First-principles data

At the DFT-r2SCAN level, BaCuCrS₃ in P2₁/m, #11 shows a field gradient Vzz (Ba) of -7.63 ×10²¹ V/m², a field gradient's asymmetry (Ba) of 0.25, a quadrupole coupling size (Ba) of 43.5 MHz, a highest NQR line (Ba) of 22.0 MHz, a field gradient Vzz (Cu) of -0.95 ×10²¹ V/m² and a field gradient's asymmetry (Cu) of 0.08.

According to DFT-r2SCAN, Sr₂Ag₃Zn₅ in Ibam, #72 has a field gradient Vzz (Sr) of -1.05 ×10²¹ V/m², a field gradient's asymmetry (Sr) of 0.74, a quadrupole coupling size (Sr) of 7.76 MHz and a highest NQR line (Sr) of 1.23 MHz.

According to DFT-r2SCAN, LaRuPF in P4/nmm, #129 has a field gradient Vzz (La) of -4.11 ×10²¹ V/m², a field gradient's asymmetry (La) of 0.00, a quadrupole coupling size (La) of 20.5 MHz, a highest NQR line (La) of 4.38 MHz, a field gradient Vzz (Ru) of 2.69 ×10²¹ V/m² and a field gradient's asymmetry (Ru) of 0.00.

According to r2SCAN+U, Na₃Ni(AsO₄)(CO₃) in P2₁/m, #11 has a field gradient Vzz (Ni) of 3.25 ×10²¹ V/m², a field gradient's asymmetry (Ni) of 0.10, a quadrupole coupling size (Ni) of 12.7 MHz, a highest NQR line (Ni) of 6.38 MHz, a field gradient Vzz (C) of 3.02 ×10²¹ V/m² and a field gradient's asymmetry (C) of 0.05.

According to DFT-r2SCAN, MgRuB in Fddd has a field gradient Vzz (Mg) of 2.83 ×10²¹ V/m², a field gradient's asymmetry (Mg) of 0.54, a quadrupole coupling size (Mg) of 13.6 MHz, a highest NQR line (Mg) of 3.88 MHz, a field gradient Vzz (Ru) of 8.63 ×10²¹ V/m² and a field gradient's asymmetry (Ru) of 0.36.

At the DFT-r2SCAN level, Y4CoPd3 in P4/mmm shows a field gradient Vzz (Co) of 1.69 ×10²¹ V/m², a field gradient's asymmetry (Co) of 0.00, a quadrupole coupling size (Co) of 17.1 MHz and a highest NQR line (Co) of 3.67 MHz.

At the DFT-r2SCAN level, V4SiTe4S4 in F-43m shows a field gradient Vzz (Te) of 41.5 ×10²¹ V/m², a field gradient's asymmetry (Te) of 0.02, a field gradient Vzz (S) of -3.38 ×10²¹ V/m², a field gradient's asymmetry (S) of 0.15, a quadrupole coupling size (S) of 5.68 MHz and a highest NQR line (S) of 2.85 MHz.

According to DFT-r2SCAN, Sc₅Ir₄Ag in P4/mmm, #123 has a field gradient Vzz (Ag) of 3.94 ×10²¹ V/m² and a field gradient's asymmetry (Ag) of 0.00.

At the r2SCAN+U level, NaSn₂MoF₈ in P1̄, #2 shows a field gradient Vzz (Na) of 2.47 ×10²¹ V/m², a field gradient's asymmetry (Na) of 0.39, a quadrupole coupling size (Na) of 6.22 MHz, a highest NQR line (Na) of 3.18 MHz, a field gradient Vzz (Sn) of -20.9 ×10²¹ V/m² and a field gradient's asymmetry (Sn) of 0.03.

At the DFT-r2SCAN level, Li2ZrN2 in P-3m1 shows a field gradient Vzz (Li) of 0.009 ×10²¹ V/m², a field gradient's asymmetry (Li) of 0.00, a quadrupole coupling size (Li) of 0.0085 MHz, a highest NQR line (Li) of 0.0042 MHz, a field gradient Vzz (Zr) of 2.42 ×10²¹ V/m² and a field gradient's asymmetry (Zr) of 0.00.

According to r2SCAN+U, NaNdFeWO₆ in P2₁, #4 has a field gradient Vzz (Na) of -0.66 ×10²¹ V/m², a field gradient's asymmetry (Na) of 0.79, a quadrupole coupling size (Na) of 1.65 MHz, a highest NQR line (Na) of 0.905 MHz, a field gradient Vzz (Fe) of 16.2 ×10²¹ V/m² and a field gradient's asymmetry (Fe) of 0.02.

At the DFT-r2SCAN level, BiRu₂O₇ in I2₁2₁2₁, #24 shows a field gradient Vzz (Bi) of -48.3 ×10²¹ V/m², a field gradient's asymmetry (Bi) of 0.66, a quadrupole coupling size (Bi) of 493 MHz and a highest NQR line (Bi) of 79.2 MHz.

According to r2SCAN+rVV10, RbAgNpTe3 in Cmcm has a field gradient Vzz (Rb) of 0.59 ×10²¹ V/m², a field gradient's asymmetry (Rb) of 0.20, a quadrupole coupling size (Rb) of 1.91 MHz, a highest NQR line (Rb) of 0.962 MHz, a field gradient Vzz (Ag) of -1.91 ×10²¹ V/m² and a field gradient's asymmetry (Ag) of 0.30.

According to DFT-r2SCAN, Sc₂Cu₃Ga₄ in Cmce, #64 has a field gradient Vzz (Sc) of 2.63 ×10²¹ V/m², a field gradient's asymmetry (Sc) of 0.53, a quadrupole coupling size (Sc) of 14.0 MHz and a highest NQR line (Sc) of 2.91 MHz.

At the r2SCAN+rVV10 level, Rb₂CaI₂Br₂ in I4/mmm, #139 shows a field gradient Vzz (Br) of 6.08 ×10²¹ V/m², a field gradient's asymmetry (Br) of 0.54, a quadrupole coupling size (Br) of 45.4 MHz and a highest NQR line (Br) of 23.8 MHz.

At the DFT-r2SCAN level, AgBi2O4 in P4/ncc shows a field gradient Vzz (O) of -6.12 ×10²¹ V/m², a field gradient's asymmetry (O) of 0.35, a quadrupole coupling size (O) of 3.79 MHz and a highest NQR line (O) of 1.11 MHz.